Simulation summary

With r2SCAN, we obtain for layered hexagonal phase of Al₀.₇₅Sc₀.₂₅N containing calcium at 8.33% and hafnium at 8.33% of the cation sites, constrained to stay flat (stress-free, one quasi-random Al28Sc12Hf4Ca4N48 cell) (remark: not checked against measurements) an energy above the wurtzite phase of 88.3 meV per formula unit.
With r2SCAN+rVV10 on r2SCAN geometries, we obtain for interstitially incorporated Ir in amorphous In₂O₃ (Fermi level at mid-gap) (remark: not checked against measurements; a learned potential made the glass; no lower charge was tried; the cell was lower at charge 0, +1, +2 and +3, which isn't counted) a stable charge state q of -1 e.